SiH3Cl (space group Cmc21) by r2SCAN+D4 => magnetization M 0.00 μB/atom
Zr3O (space group R-3c) by DFT (PBE) => magnetization M 0.00 μB/atom
ferroelectric AsCsH2O4 by r2SCAN+rVV10 => magnetization M 0.00 μB/atom
ThICl3 (space group I212121) by r2SCAN+rVV10 => magnetization M 0.00 μB/atom
F6MnNa2Ni (space group P2_1/c) by DFT (PBE) => magnetization M 0.30 μB/atom
Al2EuRu (space group Cmcm) by DFT (PBE) => magnetization M 0.00 μB/atom
Cu3Ni2S12 (space group P2/m) by r2SCAN+rVV10 (remark: the magnetic order is undecided) => magnetization M 0.14 μB/atom
KLu3O5 (space group Pmn21) by r2SCANh => magnetization M 0.00 μB/atom